Calculated properties

Calculations on B substituting for Si at the coincidence interface of Si-terminated NiSi2(111) with O-terminated α-quartz SiO2(0001) (one solute atom per 0.88 nm², matched at 7:4 surface cells, rotated by 19.1°, SiO2 strained by 2.4% and 2.4%) with r2SCAN (remark: not checked against measurements; an idealized interface, with no sites tried inside the SiO2; the partner has distorted; the conductor would break within itself first; the bare oxygen-rich face may have a lower form) yield a ΔEFS of a substitutional solute, bulk NiSi2 site to NiSi2 fracture surface (negative if bound) of -0.92 eV.